Simulation summary

Formula; Symmetry; Case; Theory; Remark; Result
Fe₂PdAl₂B₂; Cmmm; (100) slab, d_slab = 4.3 Å; r2SCAN; -; total magnetic moment per atom 0.66 μB/atom
PtPdCu2; Fm-3m; (110) surface, 6.3 Å film; LDA; doubtful: it includes the strain energy of another functional's geometry; surface formation energy 2.05 J m-2
BaAuSn; Imm2; -; r2SCAN; -; "a-axis lattice constant 4.989 Å; cell length b 8.258 Å; lattice constant c 8.555 Å; density 8.537 g/cm3; mean distance to the closest neighbouring atom 3.066 Å; shortest interatomic distance d_min 2.886 Å"
Sr₂Au₂Bi; P4/mbm; Pt substituting for Au, 1 in every 12 substituted; PET-MAD-S 1.6 (machine-learned potential); -; ΔE_sub -0.10 eV
Be₆NiO₈; Fm3̄m; -; HSE06; -; formation energy from the elements -2.01 eV atom⁻¹
VB₃; C2/m; -; MACE-MPA-0 (machine-learned potential); -; formation energy from the elements -0.47 eV atom⁻¹
Zn2CdTe3; Cmc21; (100) surface, 19.7 Å film; PBEsol; -; E_vac − E_VBM 5.21 eV
Cu₂GeTe₃; Imm2; (010) slab, d_slab = 18.8 Å; r2SCAN; -; average DOS within approximately ±0.2 eV of the Fermi level 0.157 states/eV per atom
Sr2ZrGeO6; Fm-3m; Al substituting for Ge, 1 in 4; r2SCAN+D3(BJ)-ATM; -; ΔE_sub -1.45 eV
Heusler ScPt₂In; -; (110) slab, d_slab = 9.2 Å; PBEsol; doubtful; vacuum work function 4.17 eV
Cs₂PaF₇; C2/c; neutral H at an interstitial site, pure-element reservoirs, 40-atom supercell; PBEsol; -; E_form 2.56 eV
Mg₃Zn₂In; -; (110)-oriented slab, ~9 Å thick, indexed on the ordered crystal's axes, outermost Mg replaced by Ag; SG4; -; vacuum work function 3.97 eV
L10 VIr; P4/mmm; Al substituting for V, 1 in 16; HSE06; -; ΔE_sub -0.84 eV
CaOCl; C2/m; -; LDA; -; directionally averaged hole effective mass (harmonic mean) 2.357 m₀
ScInCr₂O₈; P3̄m1; -; SevenNet-l3i5 (machine-learned potential); -; cell volume per atom 17.3 Å^3/atom
HfTaNb₄N₆; P6̄m2; -; PBEsol; -; bulk modulus B_0 333 GPa
Mg3RhIn3; P63/mmc; -; PBEsol; -; average DOS within approximately ±0.4 eV of the Fermi level 0.378 states/eV per atom
SnPt₃S₈; P2/m; two-dimensional (2D) nanosheet, number of layers: 1; PET-MAD-S 1.6 (machine-learned potential); doubtful: it includes the strain energy of another functional's geometry; formation energy from the elements -0.48 eV atom⁻¹
V₆SnGe; Pm3̄; Zn substituting for Ge, 1 in every 4 substituted; HISS; -; average DOS within approximately ±0.4 eV of the Fermi level 0.690 states/eV per atom
MgScAlO4; Imma; neutral Sc-on-Al antisite, 28-atom cell, from the pure elements; PBEsol; -; E_form -1.04 eV
SrO₂; Cmcm; K substituting for Sr, 1 in every 12 substituted; HLE17; -; "cell spin magnetic moment 1.007 μ_B; largest atomic spin magnetic moment 0.220 μ_B"
MgNi₂Si₂; I4/mmm; (100) slab, d_slab = 5.7 Å; r2SCAN+rVV10; -; vacuum work function 4.55 eV
Rb₂SnBr₂Cl₄; I4/mmm; -; rev-vdW-DF2; -; "highest Gamma-point phonon wavenumber of the calculated cell 273.1 cm-1; alloy formation enthalpy from the Fm3̄m parent compounds Rb₂SnBr₆ and Rb₂SnCl₆ 4.135 meV per atom"
Pd₈In; I4/mmm; -; r2SCAN; -; "density 11.62 g/cm3; mean distance to the closest neighbouring atom 2.775 Å; a-axis lattice constant 8.385 Å; lattice constant c 3.929 Å; mean interatomic distance between palladium and its 12 nearest neighbouring atoms 2.788 Å"